Calculated properties

Crystal, Space group, System, Theory, Remark, Result
the gas-phase dissociative electron attachment e⁻ + Me-amd → CH3NCNCH3⁻ + CH3, -, "parent molecule: the neutral radical of the N,N'-dimethylacetamidinato ligand", ωB97M-V//ωB97X-D3(BJ), not checked against measurements, thermodynamic threshold energy at 0 K 1.75 eV
free-standing (010) slab of polar orthorhombic (Pca21) ZrO2 with 6 cation layers, -, "polar c direction, ε_∥ = +3% (biaxial), both faces bare", HSE06 on r2SCAN+rVV10 geometries, not checked against measurements; it may have no barrier to the lower form; only metastable; the k-mesh can miss a band edge, E_vac − E_VBM averaged over both surfaces 8.13 eV; electron affinity averaged over both surfaces 3.23 eV; theoretical bandgap (counting any surface states) 4.9 eV
reaction 1/2 [RuCl4]2(g) + 4 HI(g) → Ru(s) + 2 I2(g) + 4 HCl(g), -, -, ωB97M-V with measured sublimation enthalpies, this method missed its lab check, enthalpy of reaction at 298 K -2.18 eV
amorphous oxide with a metal composition of In:Ga:Zn = 1:1:4, -, "Zn atom (bonded to 4 O; 2.42 Å from the defect) at an O vacancy holding two H (charge 0; as two H on metals; the missing O was bonded to 1 In and 3 Zn; nearest metals Zn at 1.9 Å, Zn at 2.1 Å, Zn at 2.3 Å, In at 2.6 Å and Zn at 3.1 Å)", LAK on r2SCAN geometries, such values missed their lab check; a learned potential made the glass, ⁶⁷Zn quadrupole coupling constant (C_Q) 23.1 MHz
SiO2 on Si0.5Ge0.5(001) strained to Si, -, "Si dangling bond (backed by two Si and one Ge, a centre of the Pb family) near the interface, 0.9 Å into the Si0.5Ge0.5 from interface 1, total charge 0, reaction: Si• + H2 → Si-H + H", r2SCAN+rVV10, "one path at one site in one model; the released atom ends up bonded, not free; the reactants have a lower arrangement; the same calculation in HSE06 missed its lab check", relative energy of the initial state (zero: separated neutral dangling bond and H2 gas molecule) 0.04 eV
S-decorated O vacancy near the interface of amorphous Al2O3 on amorphous InGaZnO4, -, "a-InGaZnO4 side of interface 2, d = 0.7 Å", HSE06, one site in one model; a lower structure may be missing; not checked against measurements, "E_bind of S (isolated-atom reference, positive = stable against loss of the atom), E_F at the amorphous InGaZnO4 CBM 3.92 eV"
second intermediate of Si-O bond breaking in the aqueous etching of SiO2 by NH3 (modeled with the Si(OSiH3)2F-OSiH3 cluster), -, "3 further explicit waters, etchant at 1 mol/L, associative path; at this point: adduct", ωB97M-V/SMD//B3LYP-D4, -, Wiberg bond order (WBO) of the silicon–oxygen bond to the leaving group 0.56; IAO atomic charge at the Si centre 1.84 e; leaving O atom charge (IAO) -0.99 e; Si–N Wiberg index for the newly created bond 0.44
C_Se point defect in suspended monolayer 1T-ZrSe2, -, -, rev-vdW-DF2, depends on the cell's size; a carrier spreads over the cell; such values missed their lab check, trap level E_t − E_v (2+/0) -0.43 eV; trap depth E_c − E_t (2+/0) 0.89 eV; vacuum-aligned ε(+2/0) -6.19 eV; trap level E_t − E_v (0/2−) 0.28 eV; trap depth E_c − E_t (0/2−) 0.17 eV; vacuum-aligned ε(0/-2) -5.48 eV
gas-phase silylation reaction AlCl3 + SiH2Cl2 → Al(SiHCl2)Cl2 + HCl, -, -, ωB97X-D3(BJ), -, new H–Cl bond length in the second product 1.28 Å; Mayer bond order of the new H-Cl bond in the second product 0.99
"lone Mo adatom on the Pd-alloyed W(110) surface, with Pd in 25% of top-layer sites", -, -, r2SCAN+rVV10, this method missed its lab check on metal adatoms; the added element's arrangement is assumed, "adatom adsorption energy E_ads (gas-phase atom as zero, negative if bound) -5.107 eV"
β-Si3N4, P63/m, "Au on Si's site, charge 0, spin 1/2, about C1 symmetry, nucleus: Si with 4 N at 1.69 to 1.74 Å, 1.69 Å from the atom with the most spin, the lower in isotropic coupling's size of 2 such", HSE06, the ground state is unsure; the isotropic part lacks core polarization, Fermi-contact hyperfine coupling a for silicon-29 11.6 MHz; ²⁹Si anisotropic HFCC A_aniso (A∥ = A_iso + 2A_aniso) -1.56 MHz
an isolated pair of neutral Kr and Zr atoms, -, "lowest electronic state found, spin-unrestricted", scalar-relativistic r2SCAN, -, spin-squared expectation value ⟨S²⟩ at 0.7 Å 0.00; spin-squared expectation value ⟨S²⟩ at 0.8 Å 0.00; spin-squared expectation value ⟨S²⟩ at 0.9 Å 0.00; spin-squared expectation value ⟨S²⟩ at 1 Å 0.00; spin-squared expectation value ⟨S²⟩ at 1.1 Å 0.00; spin-squared expectation value ⟨S²⟩ at 1.2 Å 2.01
oxygen vacancy near the a-HfO2/a-SiO2 interface (model 2), -, "1.0 Å into the amorphous HfO2 from interface 1, total charge +1, reaction: H in the O vacancy → the vacancy + H on a nearby anion", HISS + transition-state theory with a kT/h prefactor, one path at one site in one model; not checked against measurements, "order of magnitude, log10(k/s⁻¹), of the forward rate with zero-point vibrational energy correction at 125 °C -20.3; order of magnitude, log10(k/s⁻¹), of the forward rate with zero-point vibrational energy correction at 400 °C -6.5"
SnO2 (P42/mnm) doped on the Sn site at an atomic ratio Sb/(Sb+Sn) of 6.25% (1.7×10²¹ cm⁻³), -, "regularly spaced neutral dopants, constrained to the pristine r2SCAN cell, no SO coupling", r2SCAN, the same calculation in HSE06 missed its lab check, theoretical Δ(E_C − E_V) on doping for the host-like band edges -0.197 eV
bare (111)-oriented rhodium surface, -, "surface Rh atom (bonded to 9 Rh, and to Cl of the adsorbate; level with the adsorbate-free surface's top heavy atom; one of 10 alike) beside reacted GeCl4 (split into Ge (on Rh) and 4 × Cl (on Rh)), at a coverage of 1.01/nm²", PBEsol ΔSCF on r2SCAN+rVV10 geometries, "its lab check passed, but had no case like this; other products may be lower", Rh 3d5/2 XPS peak position on a Fermi-referenced binding-energy scale calibrated with one measured line 306.98 eV; Rh 3d5/2 binding energy shift relative to the substrate peak -0.24 eV
α-alumina, R-3c, "Ge on the Al site complexed with a vacant Al site, charge 0, spin 1, about C1 symmetry, nucleus: Al with 6 O at 1.84 to 1.99 Å, 1.87 Å from the atom with the most spin, mean of 2 alike", HSE06, the ground state is unsure, ²⁷Al quadrupolar coupling constant -1.97 MHz; EFG asymmetry parameter η 0.39; spin density integrated over the atom's Voronoi cell -0.004 electrons; s contribution to the site's PAW-sphere spin magnetisation -0.002 electrons; p-projected spin magnetization within the atom's PAW sphere -0.004 electrons
aqueous etch step in which water breaks the Si-H bond of SiGeSn (modeled as the cluster Si(SiH3)(SnH3)(OH)-H), -, "direct mechanism in pure water, no adduct, 3 extra explicit H2O", ωB97M-V/SMD//B3LYP-D4, this method missed its lab check, "electronic energy ΔE of the prereaction complex referenced to the free reactants -36.6 kJ mol⁻¹; electronic energy of the transition state relative to the separated reactants (Si-O forms, Si-H breaks and 3 H transfers) 71.7 kJ/mol; electronic energy of the post-reaction complex with respect to the separated reactants -84.6 kJ mol⁻¹"
amorphous InGaZnO4 quenched at 270 K/ps, -, "O atom (bonded to 2 In and 1 Ga; 3.26 Å from the defect) at interstitial H (charge -1; as a hydroxyl; nearest metals Zn at 2.5 Å, In at 2.7 Å, Ga at 2.9 Å, In at 3.0 Å and In at 3.0 Å)", LAK on r2SCAN geometries, "such values missed their lab check; a learned potential made the glass; it may ionize in a larger cell; metals trap two of the electrons, and in HSE06 such forms are almost never as stable as charge +1", ¹⁷O QCC (C_Q) 3.74 MHz
NbIr, P4/mmm, geometry optimized at the r²SCAN level, HSE06 + Boltzmann transport with a constant mean free path, the same calculation in r2SCAN missed its lab check; the lattice has imaginary phonons at 295 K in one or more functionals, "ordinary Hall coefficient R_0 at 295 K in a weak field parallel to a (negative for electron-like carriers) 0.929 ×10⁻¹⁰ m³/C; ordinary weak-field Hall coefficient at 295 K with the field along the c axis (negative for electron-like carriers) 0.309 ×10⁻¹⁰ m³/C; ordinary ⟨R_H⟩ (295 K, B → 0, orientation average) 0.722 ×10⁻¹⁰ m³/C"
amorphous Ga-Zn oxide (Ga:Zn = 5:1), -, "O atom (bonded to 3 Ga; 2.52 Å from the defect) at interstitial H (charge -1; as H on metal; nearest metals Ga at 1.5 Å, Ga at 1.8 Å, Ga at 3.0 Å, Ga at 3.1 Å and Ga at 3.2 Å)", HSE06 on r2SCAN geometries, such values missed their lab check; a learned potential made the glass; usually not the lowest form at this charge, ¹⁷O QCC (C_Q) 5.88 MHz
gas-phase reaction Hf(MeCp)2Me(OMe) + H2O → Hf(MeCp)2Me(OH) + MeOH, -, -, CCSD(T)//PBE0-D3(BJ), not checked against measurements; the barrier from the reactants' complex may be much higher, "enthalpy of activation at 298 K (one step, relative to separated reactants) 22.5 kJ mol⁻¹"
Ag_2 cluster adsorbed on Mo(110), -, "lowest-energy isomer identified, without surface reaction", RPBE, the same calculation in r2SCAN+rVV10 missed its lab check, E_b = [n E_adatom/slab − E_cluster/slab − (n − 1) E_slab]/n 0.02 eV; E_detach (one atom to an isolated adatom) 0.04 eV; E/atom above the bulk metal -0.26 eV; binding energy per atom relative to free atoms (positive = bound) 2.28 eV
"bare NiSi(010), in the setting Pnma, whose b is the shortest axis", -, "surface Si atom (bonded to 4 Ni and Si, and to Ge of the adsorbate; 0.1 Å above the adsorbate-free surface's top heavy atom) beside reacted GeH4 (split into GeH3 (on Ni and Si) and H (on Si)), coverage 0.89 per nm²", PBEsol ΔSCF on r2SCAN+rVV10 geometries, "its lab check passed, but had no case like this; the thin slab distorts; the surface is metastable, as it has a lower form; other products may be lower", Si 2p3/2 XPS peak position on a Fermi-referenced binding-energy scale calibrated with one measured line 99.59 eV; Si 2p3/2 binding energy shift relative to the substrate peak -0.18 eV
aluminum nitride, -, "Ge on the Al site complexed with an interstitial H atom, lowest formation energy configuration for each q", r2SCAN, the pair may not be bound; not checked against measurements, "relaxation volume ΔV_rel of the +2 charge state, Fermi energy at the valence band edge 6.8 Å^3; trace of the relaxation volume tensor for q = +2, E_F at the CBM 20.3 Å^3; change in formation energy per unit tensile biaxial strain in the (001) plane for charge state +2 with the Fermi level at the valence band maximum 91 meV/%; linear coefficient of E_f(ε) for uniaxial stress in the [100] direction, ε > 0 in tension, charge state +2, ε_F at the VBM 33 meV/%"
amorphous oxide with a metal composition of In:Ga:Zn = 2:1:1, -, "O atom (bonded to 2 In, 1 Ga and 1 Zn; 3.25 Å from the defect) at an O vacancy holding one H (charge -1; as H on metal; the missing O was bonded to 3 In and 1 Zn; nearest metals Ga at 1.6 Å, In at 1.7 Å, In at 2.4 Å, Zn at 3.0 Å and In at 3.6 Å)", r2SCAN, "not checked against measurements; a learned potential made the glass; metals trap two of the electrons, and in HSE06 such forms are almost never as stable as charge +1; without the cell's charged background, about 0.2 eV higher per unit of positive charge; with the core hole its sign may differ", O 1s XPS binding energy shift (initial-state approximation) referenced to the mean of all O sites in the defect-free film -0.05 eV; initial-state O 1s core-level shift (CLS) from the same atom's binding energy in the pristine structure -0.15 eV
amorphous In-Ga-Zn oxide (In:Ga:Zn = 3:2:1), -, "O atom (bonded to 2 In and 1 Ga; 2.98 Å from the defect) at interstitial H (charge -1; as a hydroxyl; nearest metals Ga at 2.4 Å, In at 2.8 Å, In at 2.9 Å, In at 3.1 Å and Ga at 3.1 Å)", r2SCAN, "such values missed their lab check; a learned potential made the glass; metals trap two of the electrons, and in HSE06 such forms are almost never as stable as charge +1; includes a lasting rearrangement of the glass", ¹⁷O QCC (C_Q) 5.98 MHz; EFG asymmetry parameter η 0.33
an isolated pair of neutral Mg and Fe atoms, -, "lowest electronic state found, relative to the separate atoms", scalar-relativistic PBE0, not checked against measurements, interaction energy ΔE_int at 1 Å 56.74 eV; interaction energy ΔE_int at 1.1 Å 36.02 eV; interaction energy ΔE_int at 1.2 Å 23.54 eV; interaction energy ΔE_int at 1.3 Å 15.83 eV; interaction energy ΔE_int at 1.4 Å 10.97 eV; interaction energy ΔE_int at 1.5 Å 7.581 eV
polar orthorhombic (Pca21) Hf0.5Zr0.5O2 with Ti on 6.25% of the cation sites, -, "ε_biax = -3%, (001) film, one Hf15Zr15Ti2O64 SQS, monodomain, axes: 1 long, 3 along P (P = 0 in fluorite)", r2SCAN, not checked against measurements, C44 94 GPa; C55 105 GPa; C66 156 GPa
zinc-blende SiGe, F-43m, "Co on the Si site, ordered alloy, total magnetic moment 2 μB for q = -1 and 3 μB for q = -2", r2SCAN, "such barriers missed their lab check, and real ones can be far lower", "classical barrier for electron capture at charge state -1 (configuration-coordinate diagram) 0.04 eV; Marcus barrier for electron capture in charge state -1 0.06 eV; Marcus-theory energy barrier to hole capture, initial charge -2 0.96 eV"
surface reaction CCCCC(ads) → CCCC(ads) + C(ads) on Si-terminated PtSi(011) (lattice constants b < a < c), -, -, harmonic transition-state theory on optB88-vdW//rev-vdW-DF2, the same calculation in rev-vdW-DF2 missed its lab check on barriers; a much lower path may exist, "lg(k_fwd/s⁻¹) at 200 °C -11.0; lg(k_fwd/s⁻¹) at 300 °C -6.8; lg(k_fwd/s⁻¹) at 400 °C -3.9; 300 °C reverse rate constant per site at unit coverages, log10(k/s⁻¹) 1.3"
replacement of H2O by Cl⁻ in aqueous [InCl5(H2O)]²⁻ to form [InCl6]³⁻, -, -, PBE0-D3(BJ)/SMD//B3LYP-D4 with 12 explicit outer waters, the same calculation in ωB97M-V/SMD missed its lab check; the method's mean absolute error on like measurements is 2.2 log units, lg K for complex formation at 25 °C -4.8
the gas-phase dissociative ionization e⁻ + HN3 → N2⁺ + NH + 2 e⁻, -, parent molecule: hydrazoic acid, B2GP-PLYP-D3(BJ)//ωB97X-D3(BJ), this method's mean absolute error is over its lab check's limit, thermodynamic threshold energy at 0 K 16.25 eV